amorphous Si63Zn25Al12 oxide; r2SCAN+rVV10 (remark: a learned potential made the glass); high-frequency dielectric constant 2.46; static dielectric constant κ 5.87
amorphous SiAlBOxNy (Si:Al:B = 56:23:21, O:N = 60:40); r2SCAN+rVV10 (remark: a learned potential made the glass); high-frequency dielectric constant 3.04; static dielectric constant κ 6.45
amorphous Bi46W40Te14 oxide; r2SCAN+rVV10 (remark: a learned potential made the glass); high-frequency dielectric constant 4.24; static dielectric constant κ 23.0
amorphous Ta0.72Zr0.28O2.36; r2SCAN+rVV10 (remark: a learned potential made the glass); high-frequency dielectric constant 4.40; static dielectric constant κ 20.9
amorphous Ta0.5Zr0.3La0.2O2.15; r2SCAN+rVV10 (remark: a learned potential made the glass); high-frequency dielectric constant 4.38; static dielectric constant κ 23.4
amorphous Ge0.28Sb0.19Te0.26Se0.27; r2SCAN+rVV10 (remark: a learned potential made the glass); high-frequency dielectric constant 15.1; static dielectric constant κ 33.7
amorphous Zr0.35Te0.65O2; r2SCAN+rVV10 (remark: a learned potential made the glass); high-frequency dielectric constant 4.38; static dielectric constant κ 18.6
amorphous Al64Y36 oxide; r2SCAN+rVV10 (remark: a learned potential made the glass); high-frequency dielectric constant 3.20; static dielectric constant κ 12.5